Calculated properties

Compound & System & Method & Remark & Harmonic frequency ω [cm⁻¹] \\
\hline
bare Ru(0001) surface & band of the skeletal bend at C bonded to O, two Ru and W (mixed with the skeletal bend at Ru bonded to C, O and 9 Ru; the 3rd highest in wavenumber of 3 such; one mode per cell) at the reacting site after the step W(CO)6 → W(CO)5* + CO*, lateral cell size 1.0 nm² & rev-vdW-DF2 & such values missed their lab check in r2SCAN+rVV10; the product may have lower forms & 349 \\